[r2SCAN+rVV10] LaTa3W2MoS12 (P-1): volume = 21.1 A^3/atom